r²SCAN+rVV10 run on pristine Ir(111), surface Ir atom (bonded to H and 9 Ir, and to Se of the adsorbate; 0.1 Å above the adsorbate-free surface's top heavy atom) beside reacted H2Se (split into Se (on Ir) and 2 × H (on Ir)), coverage 0.98 per nm² (remark: other products may be lower) finished: interatomic distance between bonded Ir and H atoms = 1.88 Å, shortest Ir–Ir bond length = 2.69 Å, largest bonded Ir–Ir distance = 2.82 Å, d(Ir–Se_ads) = 2.45 Å